Calculated properties

Task: estimate the rev-vdW-DF2 result for adsorbed CH3CN on Si-terminated CoSi2(111) carrying 5.4 pre-adsorbed N per nm² (A = 1.12 nm²) (remark: the surface itself rearranges; the layer has a lower arrangement that the search missed; may include a further rebuilding of the surface; the layer is metastable).
Answer: nearest surface Si distance from adsorbate N 1.88 Å, d_max(C-H) within the adsorbate 1.12 Å, intramolecular C–C bond length of the adsorbed species 1.43 Å and C-N bond length of the adsorbed species 1.16 Å